DFT results

With optB88-vdW//rev-vdW-DF2, we obtain for the elementary step cyclo[C(CH2CH3)(O)CHCHCHCH]* + O* -> cyclo[C(CH2CH3)(O)CHCCHCH]* + OH* on the Ir(100) surface (remark: the same calculation in rev-vdW-DF2 missed its lab check; the barrier may be too low, as DFT didn't follow the whole path) an activation barrier from the separately adsorbed reactants of 1.33 eV.

Calculations on the elementary step CH2CH* + O* → C2H2* + OH* on Rh(100) with rev-vdW-DF2 (remark: this method missed its lab check; a lower path, on which other bonds change too, may exist) yield an activation barrier from the separately adsorbed reactants of 1.19 eV.

With rev-vdW-DF2, we obtain for the surface reaction CH3CH2OH(ads) + O(ads) → CH3CH2O(ads) + OH(ads) on Ru(0001) bearing 9.8 preadsorbed O per nm² (slab cell with a surface area of 1.02 nm²) (remark: this method missed its lab check on clean surfaces' barriers; a lower minimum lies just before the saddle) an activation barrier from the separately adsorbed reactants of 0.33 eV.